First-principles data

| Formula | Space group | Case | Method | Formation energy [eV per atom] |
|---|---|---|---|---|
| Tl₃Ba | P6₃/mmc, no. 194 | - | revTPSS | -0.34 |
| Ba5Mn5O14 | Ama2 | - | r2SCAN | -2.62 |
| half-Heusler ScNiBi | F-43m | - | r2SCAN+rVV10 | -0.71 |
| Ge₃Te₄ | R-3m, no. 166 | - | r2SCAN | -0.01 |
| half-Heusler PtTiGe | - | - | r2SCAN | -0.98 |
| NbZr₄Te₄ | I4/m, no. 87 | - | r2SCAN | -0.93 |
| Be₂SeS | R3m, no. 160 | - | r2SCAN | -1.06 |
| MoNb₂O₆ | P2/c, no. 13 | - | r2SCAN+U | -2.63 |
| BeCdS₂ | Pna2₁, no. 33 | - | r2SCAN+rVV10 | -0.99 |
| Mo₂W₂Bi₂BaO₁₆ | C2/c, no. 15 | non-spin-polarized | r2SCAN+rVV10 | -2.23 |
| VTi₃C₄ | Pm-3m, no. 221 | - | r2SCAN | -0.86 |
| ScSe₅ | P2₁/c, no. 14 | - | r2SCAN | -0.70 |
| Nb₅BaK₄O₁₅ | C2/m, no. 12 | - | r2SCAN | -2.86 |
| PdTl2 | I4/mcm | - | r2SCAN | -0.17 |
| RuNbB₃ | Cmcm, no. 63 | - | r2SCAN | -0.60 |
| VMgO₃ | Cmcm, no. 63 | - | r2SCAN | -2.83 |
| Ni₂ThH₆ | P6/mmm, no. 191 | - | r2SCAN | -0.40 |
| Ru₂Nd₅O₁₂ | C2/m, no. 12 | - | r2SCAN | -2.88 |
| Sc₂C | P-3m1, no. 164 | - | r2SCAN | -0.55 |
| SiPN₃ | Pmn2₁, no. 31 | - | r2SCAN | -0.76 |
| CaBeAsF | P4/nmm | - | r2SCAN | -2.08 |
| MnZrSi | Pnma, no. 62 | - | r2SCAN | -0.77 |
| RhSbS | P2₁3, no. 198 | - | r2SCAN+rVV10 | -0.69 |
| ZrAl₂Y₂Ba₅O₁₃ | P6₃/mmc, no. 194 | - | r2SCAN | -3.39 |